Simulation summary

Task: estimate the GGA-PBEsol result for Ruddlesden-Popper Ba<sub>2</sub>SnO<sub>4</sub> in I4/mmm.
Answer: highest Γ-point phonon frequency of the simulation cell 699.2 cm⁻¹

Task: estimate the r²SCAN result for orthorhombic Cs<sub>2</sub>Li<sub>4</sub>BiSb in Pmm2.
Answer: highest Γ-point phonon frequency of the simulation cell 389.8 cm⁻¹ and excess enthalpy over a mechanical mixture of Pmmn CsLi<sub>2</sub>Sb and Pmmn CsLi<sub>2</sub>Bi 0.759 meV per atom

Q: What does HSE06+D3(BJ) give for Al4TeSe2S in Pm?
A: The highest Γ-point phonon frequency of the simulation cell is 481.1 cm⁻¹.

Q: What does MACE-MPA-0+D3(BJ) (machine-learned potential) give for CaScPO in Pmma?
A: The highest Γ-point phonon frequency of the simulation cell is 494.1 cm⁻¹.

Q: What does r²SCAN give for monoclinic Lu<sub>3</sub>BiO<sub>3</sub> in C2/m?
A: The highest Γ-point phonon frequency of the simulation cell is 552.2 cm⁻¹.

Q: What does r2SCAN+D4 give for CsKRb2Li4Te4 in I4mm?
A: The highest Γ-point phonon frequency of the simulation cell is 322.0 cm⁻¹ and the excess enthalpy over a mechanical mixture of P4mm CsRbLi<sub>2</sub>Te<sub>2</sub> and P4mm KRbLi<sub>2</sub>Te<sub>2</sub> is 2.052 meV per atom.

Task: estimate the r²SCAN result for tetragonal ordered HgSn<sub>0.5</sub>Ge<sub>0.5</sub>As<sub>2</sub> in I-4.
Answer: highest Γ-point phonon frequency of the simulation cell 248.7 cm⁻¹

Q: What does r²SCAN give for monoclinic IrBiP in P2<sub>1</sub>/c?
A: The highest Γ-point phonon frequency of the simulation cell is 454.0 cm⁻¹.

Q: What does SevenNet-0 (machine-learned potential) give for tetragonal Ge<sub>2</sub>CSi<sub>5</sub> in I-4?
A: The highest Γ-point phonon frequency of the simulation cell is 601.0 cm⁻¹ and the excess enthalpy over a mechanical mixture of I-42m Ge<sub>3</sub>Si<sub>5</sub> and I-42m C<sub>3</sub>Si<sub>5</sub> is 103.6 meV per atom.

Task: estimate the GGA-PBEsol result for tetragonal ordered Hf<sub>0.5</sub>Ti<sub>0.5</sub>Sn<sub>2</sub> in I422 (remark: doubtful: two programs disagree under PBEsol).
Answer: highest Γ-point phonon frequency of the simulation cell 261.5 cm⁻¹

Q: What does rVV10 give for Hg6Se5S in C2?
A: The highest Γ-point phonon frequency of the simulation cell is 287.8 cm⁻¹ and the excess enthalpy over a mechanical mixture of P3221 HgSe and P3221 HgS is 2.480 meV per atom.

Q: What does PET-OMat-S (machine-learned potential) give for hexagonal MnP<sub>2</sub> in P6/mmm (remark: not the ground state; doubtful: it relaxed to a cell whose proportions differ from the given one's by over 8%)?
A: The highest Γ-point phonon frequency of the simulation cell is 285.8 cm⁻¹.